First-principles data

r2SCAN+rVV10 run on NaCu3S3 (P63/mmc, hexagonal) finished: magnetic moment per atom = 0.00 Bohr magnetons per atom
r²SCAN run on Sc5CN4 (I4/m, tetragonal) finished: magnetic moment per atom = 0.00 Bohr magnetons per atom
r²SCAN run on GaO (Imm2, orthorhombic) finished: magnetic moment per atom = 0.00 Bohr magnetons per atom
r²SCAN run on MgCo2S4 (Fd-3m, cubic) finished: magnetic moment per atom = 0.00 Bohr magnetons per atom
r2SCAN+rVV10 run on MgGeSb2 (I-42d, tetragonal) finished: magnetic moment per atom = 0.00 Bohr magnetons per atom
r²SCAN run on AgScSe2 (P-3m1, trigonal) finished: magnetic moment per atom = 0.00 Bohr magnetons per atom
r²SCAN run on MgBe2O3 (Imm2, orthorhombic) finished: magnetic moment per atom = 0.00 Bohr magnetons per atom
r²SCAN run on Li5AuB6C6 (R-3m, rhombohedral) finished: magnetic moment per atom = 0.00 Bohr magnetons per atom
r2SCAN+U run on Co2VO4 (P41, tetragonal) finished: magnetic moment per atom = 0.14 Bohr magnetons per atom; vs measured: Co2VO4 (spinel, Fd-3m): saturation moment per atom 0.03 μB
r2SCAN+U run on LiFe2V3O8 (P4332, cubic) finished: magnetic moment per atom = 0.29 Bohr magnetons per atom
r²SCAN run on CuNi6O12 (P-1, triclinic) finished: magnetic moment per atom = 0.00 Bohr magnetons per atom
r2SCAN+rVV10 run on Ba3ZnAl2Si3 (P-62m, hexagonal) finished: magnetic moment per atom = 0.06 Bohr magnetons per atom
r2SCANh run on Ag2HgThTi4O12 (Immm, orthorhombic) finished: magnetic moment per atom = 0.00 Bohr magnetons per atom
r²SCAN run on Si13C14P (R3, rhombohedral) finished: magnetic moment per atom = 0.00 Bohr magnetons per atom
r²SCAN run on Mn3Sb (Cmcm, orthorhombic) finished: magnetic moment per atom = 0.00 Bohr magnetons per atom
r²SCAN run on InAlSe3S2 (Cc, monoclinic) finished: magnetic moment per atom = 0.00 Bohr magnetons per atom
PBEsol run on Hf3NH4 (R-3m) finished: magnetic moment per atom = 0.00 Bohr magnetons per atom
r2SCAN+rVV10 run on K5InS4 (Pbca) finished: magnetic moment per atom = 0.00 Bohr magnetons per atom
r2SCAN+U run on Cu2Ti2O5 (C2/m, monoclinic) finished: magnetic moment per atom = 0.00 Bohr magnetons per atom
r²SCAN run on Ca16Si14BAsN32 (P2, monoclinic) finished: magnetic moment per atom = 0.00 Bohr magnetons per atom
r2SCAN0 run on PrLuTeO6 (I4) (remark: 4f moments left out) finished: magnetic moment per atom = 0.00 Bohr magnetons per atom
r2SCAN+rVV10 run on InSiPSe (R3m, rhombohedral) finished: magnetic moment per atom = 0.00 Bohr magnetons per atom
r²SCAN run on Ti4NbN4 (P3m1) finished: magnetic moment per atom = 0.00 Bohr magnetons per atom
r²SCAN run on TmTa3B8 (P6/mmm) (remark: 4f moments left out) finished: magnetic moment per atom = 0.00 Bohr magnetons per atom
r2SCAN+rVV10 run on CuBe2BS4 (I-42m, tetragonal) finished: magnetic moment per atom = 0.00 Bohr magnetons per atom
HSE06+D3 run on rutile (TiO2) finished: magnetic moment per atom = 0.00 Bohr magnetons per atom
r²SCAN run on Sr2La3Nb3O14 (C2, monoclinic) finished: magnetic moment per atom = 0.00 Bohr magnetons per atom
HSE06 run on MgHgSi2P4 (I-4) finished: magnetic moment per atom = 0.00 Bohr magnetons per atom
r²SCAN run on Ti2H3Se (P-3m1, trigonal) (remark: the magnetic order is undecided) finished: magnetic moment per atom = 0.01 Bohr magnetons per atom
r²SCAN run on Rb3Au3Zn4 (P-3m1, trigonal) finished: magnetic moment per atom = 0.00 Bohr magnetons per atom
r²SCAN run on cadmoindite (CdIn2S4) finished: magnetic moment per atom = 0.00 Bohr magnetons per atom
r²SCAN run on Ag2SiO3 (Cmc21, orthorhombic) finished: magnetic moment per atom = 0.00 Bohr magnetons per atom